DFT results

- CeRhPb [P-62m, hexagonal]: DFT-r2SCAN sizes of spin moments (with spin-orbit coupling, Ce) 0.77 μB